Calculated properties

When a (110) film of TiSnS4 (about 8 Å thick (on the ordered crystal's own axes)) is calculated with GGA-PBEsol, the calculated energy band gap is 0.59 eV.
We ran GGA-PBE on the (100) surface of W3Mo2 (space group C2/m) (6.5 Å film) and found that its E_surf is 3.53 J/m2.
We ran PET-OMat-S (machine-learned potential) on Mn4Co3NiAl4Si4 (space group P-43m) and found that its incompressibility is 204 GPa.
When the (100) surface of α-cristobalite-like CO2 (space group P41212) (4.0 Å film) is calculated with PBE0@PBE, the calculated energy band gap is 7.51 eV.